Computed values

1. Na5CuO2S [P4/mmm, tetragonal]: r2SCAN meta-GGA ω_LO,max 719 cm-1
2. Sc2(SO3)3 [P6_3/m, hexagonal]: r2SCAN meta-GGA ω_LO,max 1131 cm-1
3. Cs2S3 [Cmc21]: r2SCAN and r2SCAN+rVV10 ω_LO,max 466 cm-1
4. Gd2CuO4 [Cmce]: r2SCAN and HSE06 ω_LO,max 637 cm-1
5. GdMoO4Cl [C2/m]: r2SCAN and HSE06 ω_LO,max 1000 cm-1
6. Cs2NiP2S6 [P21/c]: r2SCAN+rVV10 and HSE06 ω_LO,max 653 cm-1
7. ZnMo2O7 [P2_1, monoclinic]: r2SCAN meta-GGA ω_LO,max 996 cm-1
8. matlockite-type barium fluorochloride: r2SCAN meta-GGA ω_LO,max 337 cm-1
9. Mg5CdS6 [C2/m, monoclinic]: r2SCAN meta-GGA ω_LO,max 391 cm-1
10. Ca2AlVO5 [Cm, monoclinic]: r2SCAN+U and HSE06 ω_LO,max 901 cm-1
11. CuV(PO4)2 [P21/m]: r2SCAN and HSE06 ω_LO,max 1266 cm-1
12. Sr2SnSe3F2 [Pnma, orthorhombic]: r2SCAN meta-GGA ω_LO,max 341 cm-1
13. tetragonal ruthenium sesquisilicide: r2SCAN meta-GGA ω_LO,max 527 cm-1
14. NiRhTaO6 [P4_2nm, tetragonal]: r2SCAN+U and HSE06 ω_LO,max 819 cm-1
15. TlCu(SeO4)(OH) [P2_1/m, monoclinic]: r2SCAN and HSE06 ω_LO,max 3663 cm-1
16. Ba2Ga2SiO7 [P2_1, monoclinic]: r2SCAN meta-GGA ω_LO,max 1021 cm-1
17. Ba3WO6 (tribarium tungstate) [P-1, triclinic]: r2SCAN meta-GGA ω_LO,max 797 cm-1
18. HfZr2Pt4Sb4 [I-42m, tetragonal]: r2SCAN meta-GGA ω_LO,max 231 cm-1
19. SrCa2Te3 [Immm, orthorhombic]: r2SCAN and r2SCAN+rVV10 ω_LO,max 212 cm-1
20. Cu3TaTe2S2 [Cmm2]: r2SCAN meta-GGA ω_LO,max 413 cm-1
21. Ni2GeO4 [Fd-3m]: PBEsol+U ω_LO,max 741 cm-1
22. Ba4BiSbO [I4mm, tetragonal]: r2SCAN and r2SCAN+rVV10 ω_LO,max 257 cm-1
23. Y5Nb2O12 [C2/m, monoclinic]: r2SCAN and HSE06 ω_LO,max 759 cm-1
24. Y2AgCuO4 [P-6m2, hexagonal]: r2SCAN meta-GGA ω_LO,max 730 cm-1